First-principles data

CuCl on η2-CuAl(001) with mixed Al/Cu termination (cell axes ordered b < c < a)
functional: RPBE//rev-vdW-DF2
remark: the same calculation in rev-vdW-DF2 missed its lab check on binding energies
ΔG_ads (harmonic approximation, 200 °C, 10 Pa): -1.63 eV
ΔG_ads (harmonic approximation, 300 °C, 10 Pa): -1.39 eV
ΔG_ads (harmonic approximation, 400 °C, 10 Pa): -1.16 eV

CH3CH(CH3)NCHCHNC(CH2)CH3/NiAl(100) (Al-terminated)
functional: r2SCAN+rVV10//rev-vdW-DF2
remark: the same calculation in rev-vdW-DF2 missed its lab check on binding energies
ΔG_ads (harmonic approximation, 200 °C, 10 Pa): -3.73 eV
ΔG_ads (harmonic approximation, 300 °C, 10 Pa): -3.38 eV
ΔG_ads (harmonic approximation, 400 °C, 10 Pa): -3.03 eV

Al(C2H5)2(dmap) adsorbed on Al/Cu-terminated θ-CuAl2(101), dmap: 1-dimethylamino-2-propoxide
functional: optB88-vdW//rev-vdW-DF2
remark: the same calculation in rev-vdW-DF2 missed its lab check on binding energies
ΔG_ads (harmonic approximation, 200 °C, 10 Pa): -0.29 eV
ΔG_ads (harmonic approximation, 300 °C, 10 Pa): 0.00 eV
ΔG_ads (harmonic approximation, 400 °C, 10 Pa): 0.29 eV

CHCOH adsorbed on Rh(100)
functional: RPBE//rev-vdW-DF2
remark: the same calculation in rev-vdW-DF2 missed its lab check on binding energies
ΔG_ads (harmonic approximation, 200 °C, 10 Pa): -1.71 eV
ΔG_ads (harmonic approximation, 300 °C, 10 Pa): -1.43 eV
ΔG_ads (harmonic approximation, 400 °C, 10 Pa): -1.15 eV

BHF2 adsorbed on Pt(111)
functional: rev-vdW-DF2
remark: this method missed its lab check on binding energies; some starts fell apart, so it may be short-lived
ΔG_ads (harmonic approximation, 200 °C, 10 Pa): 0.91 eV
ΔG_ads (harmonic approximation, 300 °C, 10 Pa): 1.11 eV
ΔG_ads (harmonic approximation, 400 °C, 10 Pa): 1.30 eV

Hacac adsorbed on Al/Ru-terminated RuAl(110), Hacac: acetylacetone (enol)
functional: optB88-vdW//rev-vdW-DF2
remark: the same calculation in rev-vdW-DF2 missed its lab check on binding energies
ΔG_ads (harmonic approximation, 200 °C, 10 Pa): -0.24 eV
ΔG_ads (harmonic approximation, 300 °C, 10 Pa): 0.07 eV
ΔG_ads (harmonic approximation, 400 °C, 10 Pa): 0.38 eV

cyclo[CH2CH2CH2CHCH] adsorbed on Mo/N-terminated β-Mo2N(001)
functional: optB88-vdW//rev-vdW-DF2
remark: the same calculation in rev-vdW-DF2 missed its lab check on binding energies
ΔG_ads (harmonic approximation, 200 °C, 10 Pa): -0.31 eV
ΔG_ads (harmonic approximation, 300 °C, 10 Pa): -0.02 eV
ΔG_ads (harmonic approximation, 400 °C, 10 Pa): 0.27 eV

AlFI2 adsorbed on Al-terminated D023-ZrAl3(110)
functional: rev-vdW-DF2
remark: this method missed its lab check on binding energies
ΔG_ads (harmonic approximation, 200 °C, 10 Pa): -1.24 eV
ΔG_ads (harmonic approximation, 300 °C, 10 Pa): -0.97 eV
ΔG_ads (harmonic approximation, 400 °C, 10 Pa): -0.69 eV